First-principles data

The reaction SnH3* + H* → SnH2* + H2(g) (elimination from an adsorbed fragment; the group's H leaves with the other site's H) at the two atoms of one dimer (Si-SnH3 and Si-H) on 2×1-reconstructed Si(001) with all other surface sites terminated by H (2.36 nm² supercell) was studied in rev-vdW-DF2//r2SCAN+rVV10 (remark: not checked against measurements; a state may be no true minimum; its electronic state is in doubt; the path's product lies well above the lowest), where its back-reaction barrier from the surface-bound products equals -0.02 eV.
a Si dangling bond (backed by three O) near the interface of SiO2 on Si(001) (model 2) (2.6 Å into the amorphous SiO2 from interface 1, total charge +1, reaction: Si-H → bare Si + H on a nearby anion) was studied in r²SCAN (remark: one path at one site in one model; the products have a lower arrangement; the same calculation in HSE06 missed its lab check), where its activation energy for the reverse reaction, E_a,r equals 0.42 eV.